According to r2SCAN, Si33C31 in P-43m has a computed band-gap energy of 1.18 eV.

According to r2SCAN, the (1 0 1) surface of Fe3NiAl4 in Pmma has a vacuum work function of 4.31 eV.

At the r2SCAN, with faces that a learned potential relaxed and DFT didn't level, AlB2-type chromium diboride shows an E_form of a 5 nm particle from MLFF-relaxed slabs not re-relaxed in DFT of -0.216 eV atom⁻¹.

According to r2SCAN+rVV10, ThMo6Se3S5 in R3 has a net magnetic moment μ of 0.00 μB/atom.

At the PBEsol level, Li2CuAl in Pmmm shows a net magnetic moment μ of 0.00 μB/atom.

According to r2SCAN, the (2 1 1) surface of scandium diboride (ScB2) in I41/amd has an E_surf of 2.60 J m-2.

At the r2SCAN level, Na3Cu26 in P4/mmm shows a V/N of 14.1 Å3/atom.

According to r2SCAN, AgPb2Nb3O10 in Cm has an energy gain on self-trapping of an excess electron of 0.17 eV and an electron polaron level below the CBM of 0.62 eV.

According to r2SCANh, Ac4AsP3 in Pm-3m has a V/N of 31.9 Å3/atom.

At the HSE06 level, Ge7Si25 in P1 shows a computed lowest direct bandgap of 1.19 eV and a computed band gap in the presence of spin-orbit coupling of 1.04 eV.

At the DD-r2SCANH with spin-orbit coupling level, ZnAl4As4Te in I-4 shows a computed band-gap energy of 2.25 eV.

At the r2SCAN level, Zr3NbAs4 in Pm-3m shows a density ρ of 6.92 g/cm3, a decomposition energy ΔEd (compound minus competing phases) of 166 meV/atom, a cohesive energy (E_coh) of 5.40 eV atom⁻¹ and a N(EF) of 0.42 per eV per atom.

According to r2SCAN, the (0 0 1) surface of Rh2PtGe3 in Pnma has a vacuum work function of 4.55 eV.

According to HSE06, barium hydride iodide (BaHI) in P4/nmm has a computed band-gap energy of 3.58 eV.

According to r2SCAN+rVV10, Ag4Co3ReTe16 in P-1 has a modulus of elasticity in shear of 35 GPa and an E of 88 GPa.

At the r2SCAN level, Ca11MoC24 in Pm (remark: the magnetic order is undecided) shows a maximum atomic magnetic moment μ_max of 0.97 μB, a magnetisation μ0M of 0.04 T, a magnitude of the spin polarisation P at the Fermi energy of 100 % and a min(E_non-FM) − EFM of 0.0 meV per magnetic atom.

According to r2SCAN, LiTa6Nb12C15S6 in P-31m has a modulus of elasticity in shear of 83 GPa and an E of 204 GPa.

Experiment gives CoAsS (cobaltite, Pca21) a band gap of 0.75 eV (298 K). According to HSE06, cobalt arsenide sulfide (CoAsS) in P213 has a computed band-gap energy of 1.76 eV.

According to r2SCAN+U, NiAl4GeO9 in Cc has a modulus of elasticity in shear of 141 GPa and an E of 354 GPa.

At the r2SCAN level, NaY7C4 in P-6m2 (nonmagnetic calculation) shows an E_f of -0.33 eV atom⁻¹.

At the r2SCAN level, Fe2NiPd in Pmma shows an E_f of -0.07 eV atom⁻¹.

At the r2SCAN level, InAl2P3 in Cmc21 shows a computed band-gap energy of 2.13 eV.

When TaS (phase not stated) is measured, the density is 9.2 g/cm³. According to r2SCAN+rVV10, tantalum monosulfide (TaS) in R-3m has a density ρ of 9.29 g/cm3, a decomposition energy ΔEd (compound minus competing phases) of 125 meV/atom, a cohesive energy (E_coh) of 6.65 eV atom⁻¹ and a N(EF) of 0.25 per eV per atom.

According to r2SCAN, silver copper selenide (AgCuSe) in C2/m has an E_f of -0.10 eV atom⁻¹.